| compound | space group | case | method | total magnetization of the cell [μ_B] | largest atomic spin magnetic moment [μ_B] |
|---|---|---|---|---|---|
| ordered Ge₀.₅Si₀.₅C | No. 187 | neutral C vacancy (next to 3 Si), 36-site supercell | r2SCAN+rVV10 | 2 | 0.115 |